Ga1 Mn2 S4 (Fd$\bar{3}$m, #227) by r²SCAN => ħω_p (intraband, unscreened) 1.97 eV, ħω of the lowest plasmon 1.13 eV, spectral width of the transmission window above the plasmon 0.00 eV, percentage of solar radiation absorbed by an opaque slab 72 %, luminous transmittance T$_{lum}$ for a 10 nm thin film 82 %, interband ε$_2$ averaged over 800–2500 nm 7.2
As3 Cu1 Pd4 Y2 (P$\bar{4}$m2, #115) by r²SCAN => ħω_p (intraband, unscreened) 3.70 eV, minimum unscreened ħω_p over polarizations 2.91 eV, ħω of the lowest plasmon 14.27 eV, quasi-static Q$_{LSPR}$ (−ε$_1$/ε$_2$) at 633 nm 0.08, percentage of solar radiation absorbed by an opaque slab 46 %, luminous transmittance T$_{lum}$ for a 10 nm thin film 34 %
P1 Te1 Zr1 (P4/nmm, #129) by r2SCAN+rVV10 => ħω_p (intraband, unscreened) 4.22 eV, minimum unscreened ħω_p over polarizations 1.09 eV, ħω of the lowest plasmon 18.15 eV, percentage of solar radiation absorbed by an opaque slab 56 %, luminous transmittance T$_{lum}$ for a 10 nm thin film 38 %, width of the energy range where the principal components of Re ε differ in sign 0.68 eV
YMgPt4Al2 (R-3m) by r²SCAN => ħω_p (intraband, unscreened) 5.15 eV, minimum unscreened ħω_p over polarizations 3.76 eV, ħω of the lowest plasmon 17.05 eV, quasi-static Q$_{LSPR}$ (−ε$_1$/ε$_2$) at 633 nm 0.69, percentage of solar radiation absorbed by an opaque slab 32 %, luminous transmittance T$_{lum}$ for a 10 nm thin film 26 %
Si1 V1 Zr1 (P4/nmm, #129) by r²SCAN => ħω_p (intraband, unscreened) 3.42 eV, minimum unscreened ħω_p over polarizations 2.36 eV, ħω of the lowest plasmon 18.59 eV, percentage of solar radiation absorbed by an opaque slab 43 %, luminous transmittance T$_{lum}$ for a 10 nm thin film 21 %, width of the energy range where the principal components of Re ε differ in sign 0.00 eV
Ga1 Mo1 Nb14 (P4/mmm, #123) by r²SCAN => ħω_p (intraband, unscreened) 5.48 eV, ħω of the lowest plasmon 11.59 eV, quasi-static Q$_{LSPR}$ (−ε$_1$/ε$_2$) at 633 nm 0.46, percentage of solar radiation absorbed by an opaque slab 31 %, luminous transmittance T$_{lum}$ for a 10 nm thin film 20 %, width of the energy range where the principal components of Re ε differ in sign 0.00 eV
K3Sr(BO3)2 (P-3m1) by r²SCAN => ħω_p (intraband, unscreened) 0.99 eV, minimum unscreened ħω_p over polarizations 0.17 eV, ħω of the lowest plasmon 0.64 eV, interband absorption edge 0.96 eV, spectral width of the transmission window above the plasmon 0.32 eV, percentage of solar radiation absorbed by an opaque slab 93 %
ordered Ba$_{0.5}$Ca$_{0.5}$Sn (Cmcm, #63) by r²SCAN => ħω_p (intraband, unscreened) 1.82 eV, minimum unscreened ħω_p over polarizations 1.69 eV, ħω of the lowest plasmon 11.37 eV, percentage of solar radiation absorbed by an opaque slab 57 %, luminous transmittance T$_{lum}$ for a 10 nm thin film 23 %, width of the energy range where the principal components of Re ε differ in sign 0.00 eV
Au3 La3 Zn8 (Immm, #71) by r²SCAN => ħω_p (intraband, unscreened) 3.73 eV, minimum unscreened ħω_p over polarizations 2.93 eV, ħω of the lowest plasmon 12.32 eV, quasi-static Q$_{LSPR}$ (−ε$_1$/ε$_2$) at 633 nm 0.34, percentage of solar radiation absorbed by an opaque slab 34 %, luminous transmittance T$_{lum}$ for a 10 nm thin film 23 %
Lu5Ge3 (P63/mcm) by r²SCAN => ħω_p (intraband, unscreened) 2.06 eV, minimum unscreened ħω_p over polarizations 1.99 eV, ħω of the lowest plasmon 15.61 eV, percentage of solar radiation absorbed by an opaque slab 52 %, luminous transmittance T$_{lum}$ for a 10 nm thin film 23 %, width of the energy range where the principal components of Re ε differ in sign 0.00 eV
Nb1 Pt6 Sc1 (P4/mmm, #123) by r²SCAN => ħω_p (intraband, unscreened) 2.07 eV, minimum unscreened ħω_p over polarizations 1.91 eV, ħω of the lowest plasmon 12.39 eV, percentage of solar radiation absorbed by an opaque slab 41 %, luminous transmittance T$_{lum}$ for a 10 nm thin film 9 %, width of the energy range where the principal components of Re ε differ in sign 0.00 eV
In2 Ir1 La3 (Cmmm, #65) by r²SCAN => ħω_p (intraband, unscreened) 3.52 eV, minimum unscreened ħω_p over polarizations 2.44 eV, ħω of the lowest plasmon 10.08 eV, quasi-static Q$_{LSPR}$ (−ε$_1$/ε$_2$) at 633 nm 0.10, percentage of solar radiation absorbed by an opaque slab 41 %, luminous transmittance T$_{lum}$ for a 10 nm thin film 25 %
LaNi2GeN (Cmcm) by r²SCAN => ħω_p (intraband, unscreened) 2.81 eV, minimum unscreened ħω_p over polarizations 2.65 eV, ħω of the lowest plasmon 14.71 eV, quasi-static Q$_{LSPR}$ (−ε$_1$/ε$_2$) at 633 nm 0.25, percentage of solar radiation absorbed by an opaque slab 46 %, luminous transmittance T$_{lum}$ for a 10 nm thin film 35 %
Ge2 Ru2 Sm3 (Pbcm, #57) by r²SCAN => ħω_p (intraband, unscreened) 1.92 eV, minimum unscreened ħω_p over polarizations 1.28 eV, ħω of the lowest plasmon 14.69 eV, percentage of solar radiation absorbed by an opaque slab 43 %, luminous transmittance T$_{lum}$ for a 10 nm thin film 22 %, width of the energy range where the principal components of Re ε differ in sign 0.00 eV
Ge1 Pt3 Sn4 Sr2 (P$\bar{4}$m2, #115) by r²SCAN => ħω_p (intraband, unscreened) 3.96 eV, minimum unscreened ħω_p over polarizations 2.28 eV, ħω of the lowest plasmon 12.49 eV, quasi-static Q$_{LSPR}$ (−ε$_1$/ε$_2$) at 633 nm 0.44, percentage of solar radiation absorbed by an opaque slab 38 %, luminous transmittance T$_{lum}$ for a 10 nm thin film 31 %
Eu1 Ge2 Rh2 (I4/mmm, #139) by r²SCAN => ħω_p (intraband, unscreened) 3.77 eV, minimum unscreened ħω_p over polarizations 3.26 eV, ħω of the lowest plasmon 14.20 eV, percentage of solar radiation absorbed by an opaque slab 46 %, luminous transmittance T$_{lum}$ for a 10 nm thin film 33 %, width of the energy range where the principal components of Re ε differ in sign 0.00 eV
In1 Mg2 Pt3 (Cmmm, #65) by r²SCAN => ħω_p (intraband, unscreened) 6.56 eV, minimum unscreened ħω_p over polarizations 5.12 eV, ħω of the lowest plasmon 15.20 eV, quasi-static Q$_{LSPR}$ (−ε$_1$/ε$_2$) at 633 nm 0.38, percentage of solar radiation absorbed by an opaque slab 33 %, luminous transmittance T$_{lum}$ for a 10 nm thin film 31 %
HfZn2 (P63/mmc) by r²SCAN => ħω_p (intraband, unscreened) 3.04 eV, minimum unscreened ħω_p over polarizations 2.18 eV, ħω of the lowest plasmon 14.26 eV, quasi-static Q$_{LSPR}$ (−ε$_1$/ε$_2$) at 633 nm 0.07, percentage of solar radiation absorbed by an opaque slab 46 %, luminous transmittance T$_{lum}$ for a 10 nm thin film 33 %
Ca5 Ge5 Si2 (C2/m, #12) by r²SCAN => ħω_p (intraband, unscreened) 3.00 eV, minimum unscreened ħω_p over polarizations 1.91 eV, ħω of the lowest plasmon 13.87 eV, percentage of solar radiation absorbed by an opaque slab 49 %, luminous transmittance T$_{lum}$ for a 10 nm thin film 24 %, width of the energy range where the principal components of Re ε differ in sign 0.00 eV
Ga1 P2 S3 Y6 (C2/m, #12) by r²SCAN => ħω_p (intraband, unscreened) 3.24 eV, minimum unscreened ħω_p over polarizations 3.06 eV, ħω of the lowest plasmon 16.78 eV, percentage of solar radiation absorbed by an opaque slab 59 %, luminous transmittance T$_{lum}$ for a 10 nm thin film 56 %, width of the energy range where the principal components of Re ε differ in sign 0.00 eV
Ir1 La6 Mg23 (Fm$\bar{3}$m, #225) by r²SCAN => ħω_p (intraband, unscreened) 2.08 eV, ħω of the lowest plasmon 10.90 eV, quasi-static Q$_{LSPR}$ (−ε$_1$/ε$_2$) at 633 nm 0.80, percentage of solar radiation absorbed by an opaque slab 30 %, luminous transmittance T$_{lum}$ for a 10 nm thin film 26 %, interband ε$_2$ averaged over 800–2500 nm 55
Hf1 Ru2 Zn1 (P4/mmm, #123) by r²SCAN => ħω_p (intraband, unscreened) 5.30 eV, minimum unscreened ħω_p over polarizations 5.11 eV, ħω of the lowest plasmon 14.48 eV, percentage of solar radiation absorbed by an opaque slab 43 %, luminous transmittance T$_{lum}$ for a 10 nm thin film 41 %, width of the energy range where the principal components of Re ε differ in sign 0.00 eV
SrAu2Sn3 (C2/m) by r²SCAN => ħω_p (intraband, unscreened) 4.13 eV, minimum unscreened ħω_p over polarizations 3.12 eV, ħω of the lowest plasmon 12.05 eV, quasi-static Q$_{LSPR}$ (−ε$_1$/ε$_2$) at 633 nm 0.14, percentage of solar radiation absorbed by an opaque slab 39 %, luminous transmittance T$_{lum}$ for a 10 nm thin film 23 %
Au5 La6 Zn1 (Immm, #71) by r²SCAN => ħω_p (intraband, unscreened) 4.29 eV, minimum unscreened ħω_p over polarizations 4.02 eV, ħω of the lowest plasmon 11.81 eV, quasi-static Q$_{LSPR}$ (−ε$_1$/ε$_2$) at 633 nm 0.32, percentage of solar radiation absorbed by an opaque slab 37 %, luminous transmittance T$_{lum}$ for a 10 nm thin film 31 %
Rh5 Ru1 Zr6 (Cmmm, #65) by r²SCAN => ħω_p (intraband, unscreened) 5.17 eV, minimum unscreened ħω_p over polarizations 4.88 eV, ħω of the lowest plasmon 11.44 eV, quasi-static Q$_{LSPR}$ (−ε$_1$/ε$_2$) at 633 nm 0.13, percentage of solar radiation absorbed by an opaque slab 40 %, luminous transmittance T$_{lum}$ for a 10 nm thin film 38 %
La6As3TeS2 (C2/m) by r2SCAN+rVV10 => ħω_p (intraband, unscreened) 3.78 eV, minimum unscreened ħω_p over polarizations 3.58 eV, ħω of the lowest plasmon 1.45 eV, spectral width of the transmission window above the plasmon 0.48 eV, percentage of solar radiation absorbed by an opaque slab 59 %, luminous transmittance T$_{lum}$ for a 10 nm thin film 63 %
Mg1 Rh5 Sc2 Si2 (P4/mbm, #127) by r²SCAN => ħω_p (intraband, unscreened) 3.28 eV, minimum unscreened ħω_p over polarizations 1.58 eV, ħω of the lowest plasmon 18.70 eV, quasi-static Q$_{LSPR}$ (−ε$_1$/ε$_2$) at 633 nm 0.14, percentage of solar radiation absorbed by an opaque slab 43 %, luminous transmittance T$_{lum}$ for a 10 nm thin film 32 %
Au1 Pt2 Ti1 (Pmmn, #59) by r²SCAN => ħω_p (intraband, unscreened) 4.39 eV, minimum unscreened ħω_p over polarizations 3.05 eV, ħω of the lowest plasmon 11.61 eV, percentage of solar radiation absorbed by an opaque slab 42 %, luminous transmittance T$_{lum}$ for a 10 nm thin film 16 %, width of the energy range where the principal components of Re ε differ in sign 0.00 eV
Ca2 La1 Pt1 Sr1 (P4/mmm, #123) by r²SCAN => ħω_p (intraband, unscreened) 2.79 eV, minimum unscreened ħω_p over polarizations 2.51 eV, ħω of the lowest plasmon 10.49 eV, quasi-static Q$_{LSPR}$ (−ε$_1$/ε$_2$) at 633 nm 0.55, percentage of solar radiation absorbed by an opaque slab 42 %, luminous transmittance T$_{lum}$ for a 10 nm thin film 43 %
C1 Hf4 Mg2 N1 (P$\bar{3}$m1, #164) by r²SCAN => ħω_p (intraband, unscreened) 3.86 eV, minimum unscreened ħω_p over polarizations 2.11 eV, ħω of the lowest plasmon 14.73 eV, quasi-static Q$_{LSPR}$ (−ε$_1$/ε$_2$) at 633 nm 0.19, percentage of solar radiation absorbed by an opaque slab 47 %, luminous transmittance T$_{lum}$ for a 10 nm thin film 34 %
Ga5 Mn2 V1 (I4/mmm, #139) by r²SCAN => ħω_p (intraband, unscreened) 3.87 eV, minimum unscreened ħω_p over polarizations 3.04 eV, ħω of the lowest plasmon 15.41 eV, percentage of solar radiation absorbed by an opaque slab 42 %, luminous transmittance T$_{lum}$ for a 10 nm thin film 17 %, width of the energy range where the principal components of Re ε differ in sign 0.00 eV
Ba1 Sn1 Zn1 (P$\bar{6}$m2, #187) by r²SCAN => ħω_p (intraband, unscreened) 1.57 eV, minimum unscreened ħω_p over polarizations 0.87 eV, ħω of the lowest plasmon 10.02 eV, quasi-static Q$_{LSPR}$ (−ε$_1$/ε$_2$) at 633 nm 0.08, percentage of solar radiation absorbed by an opaque slab 55 %, luminous transmittance T$_{lum}$ for a 10 nm thin film 44 %